formula, symmetry, system, functional, V_RPBE [A^3/atom], ΔEf (RPBE) [eV per atom]
Li5MnN4, "Pmmn, orthorhombic", compare: mixture, RPBE, 10.40, -0.419